Formula & System & Method & Remark & Isotropic ³¹P hyperfine coupling a [MHz] & Axial ³¹P hyperfine coupling b (A∥ = a + 2b) [MHz] \\
\hline
InP & vacancy–selenium defect pair (Va(P)–Se(P)), charge +1, spin 1/2, about C1 symmetry, nucleus: P with 4 In at 2.55 to 2.56 Å, 2.56 Å from the atom with the most spin & PBEsol on HSE06 geometries & this charge is never the stable one; the isotropic part lacks core polarization; in a test radical the isotropic part was over 25% off the all-electron value & 106 & 14.9 \\